Computed values

When a 5-layer stack of MoS2 in AbA CaC BcB CaC AcA stacking (stacking written from the bottom layer up, anion sites capitalized) is calculated with rev-vdW-DF2 with spin-orbit coupling (remark: not checked against measurements), the conduction band edge at a fraction 0.56 of the path from Γ to K with respect to the vacuum level above the slab is -4.623 eV, the layer-projected weight of the conduction band minimum (CBM) on layer 1 from the bottom is 5 %, the layer-projected weight of the conduction band minimum (CBM) on layer 2 from the bottom is 21 %, the layer-projected weight of the conduction band minimum (CBM) on layer 3 from the bottom is 42 %, the layer-projected weight of the conduction band minimum (CBM) on layer 4 from the bottom is 25 % and the layer-projected weight of the conduction band minimum (CBM) on layer 5 from the bottom is 7 %.

When C on Si's site next to F on O's site in α-quartz SiO2 in P3221 (charge 0, spin 1/2, about C1 symmetry, nucleus: O with 1 C at 1.37 Å and 1 Si at 1.64 Å, 1.37 Å from the atom with the most spin) is calculated with PBEsol on HSE06 geometries, the isotropic hyperfine interaction with the oxygen-17 nucleus is -6.49 MHz, the ¹⁷O anisotropic hfi parameter (A∥ − a)/2 is -16.9 MHz, the C_Q(¹⁷O) is -8.79 MHz and the net spin within the atom's Voronoi cell is 0.096 electrons.

When an O atom (bonded to 3 In; to 3 In and 1 Zn without the defect; 3.34 Å from the defect) at interstitial H (charge +1; as a hydroxyl; nearest metals Ga at 2.5 Å, In at 2.7 Å, Zn at 3.0 Å, In at 3.2 Å and Ga at 3.6 Å) in a-InGaZnO4 (cooling rate 270 K/ps) is calculated with r2SCAN (remark: not checked against measurements; a learned potential made the glass; without the cell's charged background, about 0.2 eV higher per unit of positive charge; with the core hole its sign may differ), the initial-state ΔBE(O 1s) vs. the O mean in the defect-free film is -0.01 eV and the initial-state O 1s core-level shift (CLS) from the same atom's binding energy in the pristine structure is -0.31 eV.

When the reaction Si-O + HF → Si-F + H-O of one molecule with one Si-O bond in CH2-bridged OSG (SiCOH) with CH2 at 25% of the bridging sites (modeled as Si32C16O48H32) (one representative site, d(Si–O) = 1.63 Å, ∠Si–O–Si = 128°, attacked Si bound to 4 O, leaving O to 2 Si) is calculated with r2SCAN+rVV10 (remark: barely checked against measurements; the glass is a bond-switching model; probably about 0.2 eV too low, to judge by coupled cluster on molecules), the energy of the transition state with respect to the separated reactants (free molecule and glass) is 1.10 eV and the transition-state energy above the molecule's lowest state beside the bond is 1.55 eV.

When PF2 adsorbed on Al/Ni-terminated NiAl(110) is calculated with optB88-vdW//rev-vdW-DF2 (remark: the same calculation in rev-vdW-DF2 missed its lab check), the E_form (ref. HF(g), PH3(g), H2(g)) is -1.61 eV.

When a 5-layer stack of WSe2 in AbA CaC BcB CbC BcB stacking (stacking written from the bottom layer up, anion sites capitalized) is calculated with HSE06 on r2SCAN+rVV10 geometries (remark: not checked against measurements), the atom-averaged electrostatic potential of layer 2 minus that of layer 1 (counting from the bottom) is 51.8 mV, the atom-averaged electrostatic potential of layer 3 minus that of layer 2 (counting from the bottom) is 45.4 mV, the atom-averaged electrostatic potential of layer 4 minus that of layer 3 (counting from the bottom) is 0.2 mV and the atom-averaged electrostatic potential of layer 5 minus that of layer 4 (counting from the bottom) is -7.5 mV.

We ran ωB97X-D3(BJ) on gaseous TiCl3F and found that its permanent electric dipole moment (μ) is 0.19 D.

When the gas-phase dissociative ionization e⁻ + AsEt2 → AsEt⁺ + C2H5 + 2 e⁻ is calculated with B2GP-PLYP-D3(BJ)//ωB97X-D3(BJ) (remark: not checked against measurements), the minimum energy thermochemically required for the reaction at 0 K is 10.78 eV.